PBEsol run on Si: silicon with 1 C and 2 In added, and 2 Si removed, structure 2e474f finished: energy relative to the starting structure = -0.17 eV
PBEsol run on C: diamond with 3 C removed, in charge state −1, structure 017cdf finished: energy relative to the starting structure = 2.29 eV
r²SCAN run on SiO2: α-quartz with 1 N added and 2 O removed, in charge state +1, structure 42fda0 finished: energy relative to the starting structure = -0.30 eV
PBEsol run on HfO2: polar orthorhombic HfO2 with 1 O, 1 Y and 2 H added, and 1 Hf removed, in charge state +1, structure d39a9a finished: energy relative to the starting structure = -0.56 eV
r²SCAN run on Cu: the Cu(111) surface with 1 O and 1 Si added, structure 328ac6 finished: energy relative to the starting structure = -0.01 eV
PBEsol run on defect structure 80667e in MgO (Δn_H = +4, Δn_Mg = −1, q = +2) finished: energy relative to the starting structure = -0.12 eV
PBEsol run on SiC: 4H-SiC with 2 Al and 1 C added, and 3 Si removed, in charge state −2, structure 6a46aa finished: energy relative to the starting structure = -0.07 eV
PBEsol run on InP: InP with 2 C and 2 O added, and 1 In and 1 P removed, in charge state −2, structure 707ca2 finished: energy relative to the starting structure = -3.19 eV
PBEsol run on Ru: the Ru(0001) surface with 1 O, 2 Ru and 1 H added, structure 6e605e finished: energy relative to the starting structure = 0.03 eV
PBEsol run on ZrO2: monoclinic ZrO2 with 2 O, 1 Si and 1 H added, and 1 Zr removed, in charge state −1, structure 5a9272 finished: energy relative to the starting structure = -1.38 eV
PBEsol run on GaN: the GaN(10−10) surface with 1 O and 3 H added, structure 100ea5 finished: energy relative to the starting structure = 0.11 eV
PBEsol run on AlN: AlN with 3 N, 1 Sc and 1 Si added, and 2 Al removed, in charge state +1, structure 905931 finished: energy relative to the starting structure = 0.68 eV
PBEsol run on MoS2: monolayer MoS2 with 1 Ni and 3 O added, structure 9720d1 finished: energy relative to the starting structure = 1.36 eV
PBEsol run on TiN: the TiN(001) surface with 3 O added, structure 70cd46 finished: energy relative to the starting structure = -1.44 eV
PBEsol run on In2O3: In2O3 with 1 Ga, 1 O and 1 H added, and 1 In removed, in charge state +1, structure 15006e finished: energy relative to the starting structure = 0.10 eV
PBEsol run on Al2O3: α-Al2O3 with 2 C, 1 O and 1 Si added, and 3 Al removed, in charge state +1, structure 1e4a0c finished: energy relative to the starting structure = -0.41 eV
PBEsol run on Ge: the Ge(001) surface with 1 Cl, 1 Ge, 1 S and 2 H added, structure 9474d8 finished: energy relative to the starting structure = -2.16 eV
PBEsol run on BN: monolayer hexagonal BN with 3 C added and 1 N removed, structure a7bbf0 finished: energy relative to the starting structure = -0.16 eV
PBEsol run on WS2: monolayer WS2 with 3 S removed, structure 645b14 finished: energy relative to the starting structure = -0.30 eV